Formula & Space group & System & Functional & Remark & Computed band gap [eV] & lab value \\
\hline
MnGeSe4 & P2/m & spins ferromagnetic & DFT-LDA & - & 0.0 & - \\
TiAgGa & P63/mmc & +1.5% biaxial strain in the (0001) plane & PBEsol+DMFT & - & 0.0 & - \\
URhGa5 & P4/mmm & ε_[100] = +2.4%, uniaxial & r2SCAN+SOC & - & 0.0 & - \\
AgSbSe & Pnma & ε_[001] = -0.8%, uniaxial & HSE06 hybrid DFT & - & 0.7 & - \\
W3Mo2Ru3 & Pm & at 20 GPa & HSE06 hybrid DFT & - & 0.0 & - \\
HfZr2VN4 & Cm & ε_[100] = +1.5%, uniaxial & HSE06 hybrid DFT & - & 0.0 & - \\
B2 cobalt monosilicide & - & ferromagnetically ordered & r2SCAN meta-GGA & - & 0.0 & - \\
TiNbCr2N4 & Pmm2 & under 4.5 GPa pressure & HSE06 hybrid DFT & doubtful & 0.0 & - \\
Ba2SnTiO6 & Fm-3m & -4.5% uniaxial strain along [110] & GW (G0W0 from PBE) & - & 4.8 & - \\
Sc2Pd3Ag & P4mm & (001) plane strained biaxially by -1% & r2SCAN meta-GGA & - & 0.0 & - \\
FePt2Pd6 & C2/m & - & HSE06 hybrid DFT & - & 0.0 & - \\
MgHg5S3Te3 & P3m1 & - & MS2 & - & 0.0 & - \\
MgZnSe2 & P3m1 & ε_[0001] = +3%, uniaxial & DFT (PBEsol) & - & 1.5 & - \\
Sn3Si5C8 & P3m1 & - & rev-vdW-DF2 & - & 0.0 & - \\
Ti3NiS6 & R-3 & (0001) plane strained biaxially by +0.8% & r2SCAN meta-GGA & - & 0.0 & unstrained Ni0.3333TiS2 (alloy): band gap 0 eV (a metal, no gap) \\
Ni3Te4 & R-3m & - & vdW-DF2 & - & 0.0 & - \\